Calculated properties

orthorhombic Ag2RhBa5O (Cmc2_1)
functional: r2SCAN
nearest-neighbour Ba–O distance: 2.38 Å
nearest-neighbour Ba–Rh distance: 2.80 Å
nearest-neighbour Ba–Ag distance: 3.46 Å

monoclinic Al3Pd2Ca4 (C2/m)
functional: r2SCAN
nearest-neighbour Pd–Al distance: 2.57 Å
nearest-neighbour Ca–Pd distance: 2.95 Å

orthorhombic PdTe2 (Cmce)
functional: r2SCAN+rVV10
nearest-neighbour Pd–Te distance: 2.67 Å

monoclinic MgCa2BaCl8 (P2/m)
functional: r2SCAN+rVV10
nearest-neighbour Mg–Cl distance: 2.49 Å
nearest-neighbour Ca–Cl distance: 2.72 Å
nearest-neighbour Ba–Cl distance: 2.99 Å

orthorhombic Fe2TaB4 (Immm)
functional: r2SCAN
first-neighbor distance r(B–B): 1.78 Å
nearest-neighbour Fe–B distance: 2.11 Å
nearest-neighbour Ta–B distance: 2.37 Å

rhombohedral Sn4Pt2Co (R-3m)
functional: r2SCAN
nearest-neighbour Co–Pt distance: 2.54 Å
nearest-neighbour Pt–Sn distance: 2.68 Å
nearest-neighbour Co–Sn distance: 2.73 Å

cubic W4HfSc (F-43m)
functional: r2SCAN
first-neighbor distance r(W–W): 2.68 Å
nearest-neighbour Hf–W distance: 3.15 Å
nearest-neighbour Sc–W distance: 3.15 Å

trigonal BiSrBa2O6 (P-31c)
functional: r2SCAN
nearest-neighbour Bi–O distance: 2.11 Å
nearest-neighbour Sr–O distance: 2.55 Å
nearest-neighbour Ba–O distance: 2.59 Å